{"compound": "Mg at the coincidence interface of Rh(111) with β-Si3N4(0001)", "system": "substituting for Rh 0.8 Å from the interface plane, one solute atom per 1.56 nm², matched at 25:3 surface cells, rotated by 30°, Si3N4 strained by 2% and 2%", "method": "r2SCAN", "remark": "not checked against measurements; an idealized interface, with no sites tried inside the Si3N4", "segregation energy relative to a substitutional site in bulk Rh (negative = favorable segregation) [eV]": -0.58}
{"compound": "Ge at the Σ5 (210)[001] symmetric tilt grain boundary in fcc Rh", "system": "substituting on the most compressed Rh site, one solute atom per 0.81 nm²", "method": "r2SCAN", "remark": "this method missed its lab check", "segregation energy relative to a substitutional site in bulk Rh (negative = favorable segregation) [eV]": -0.12}